DFT results

compound  space group  functional  result
Sc2Pd5Au  Pbam  r²SCAN  mean Bader charge (Sc) 1.67 e; mean Bader charge (Pd) -0.53 e; mean Bader charge (Au) -0.67 e
CrCoNi  Imm2  r²SCAN  mean Bader charge (Cr) 0.67 e; mean Bader charge (Co) -0.23 e; mean Bader charge (Ni) -0.45 e
C$_{18}$H$_{24}$O$_2$  P$\bar{1}$  r2SCAN+rVV10  mean Bader charge (C) 0.10 e; mean Bader charge (H) 0.02 e; mean Bader charge (O) -1.16 e
Hf$_3$NbFe$_2$  P4/mmm  r²SCAN  mean Bader charge (Hf) 1.08 e; mean Bader charge (Nb) -0.56 e; mean Bader charge (Fe) -1.33 e
Rb2SrBe2H8  R-3m  r2SCAN+rVV10  mean Bader charge (Rb) 0.79 e; mean Bader charge (Sr) 1.59 e; mean Bader charge (Be) 1.62 e; mean Bader charge (H) -0.80 e
TiMnGaC  P$\bar{3}$m1  r²SCAN  mean Bader charge (Ti) 1.49 e; mean Bader charge (Mn) 0.85 e; mean Bader charge (Ga) -0.63 e; mean Bader charge (C) -1.72 e
Heusler Co$_2$ZrSn  Fm$\bar{3}$m  r²SCAN  mean Bader charge (Co) -0.64 e; mean Bader charge (Zr) 1.45 e; mean Bader charge (Sn) -0.17 e
Rb$_2$NiS$_2$  Immm  r2SCAN+rVV10  mean Bader charge (Rb) 0.77 e; mean Bader charge (Ni) 0.45 e; mean Bader charge (S) -1.00 e
ZrFeAs  I4/mmm  r²SCAN  mean Bader charge (Zr) 1.45 e; mean Bader charge (Fe) 0.09 e; mean Bader charge (As) -1.54 e
Li2TlRhF6  C2/c  r²SCAN  mean Bader charge (Li) 0.92 e; mean Bader charge (Tl) 0.88 e; mean Bader charge (Rh) 1.67 e; mean Bader charge (F) -0.73 e
La$_4$Rh$_2$Cu  Cm  r²SCAN  mean Bader charge (La) 1.14 e; mean Bader charge (Rh) -1.67 e; mean Bader charge (Cu) -1.21 e
Ti$_3$TaMn$_8$  P3m1  r²SCAN  mean Bader charge (Ti) 1.22 e; mean Bader charge (Ta) 0.40 e; mean Bader charge (Mn) -0.51 e